Calculated properties

## EuAg5 [P6/mmm]
r²SCAN results
Eu 5d orbital occupancy per atom: 1.5
occupied Eu 5d band center relative to the Fermi level: -2.86 eV
Eu 4f orbital occupancy per atom: 6.9
occupied Eu 4f band center relative to the Fermi level: -0.38 eV
Ag 4d orbital occupancy per atom: 9.8
occupied Ag 4d band center relative to the Fermi level: -4.94 eV

## Rh4InAs3 [Imm2]
r²SCAN results
dNN(Rh–As): 2.37 Å
dNN(Rh–In): 2.76 Å

## TiNi12Si3 [P4/mmm]
r²SCAN results
imaginary dielectric function ε2 (interband only) at 3 eV: 14
imaginary dielectric function ε2 (interband only) at 5 eV: 8.4

## PbCuIrO5 [C2/m]
r2SCAN+U results
dNN(Ir–O): 1.90 Å
dNN(Cu–O): 1.92 Å
dNN(Pb–O): 2.36 Å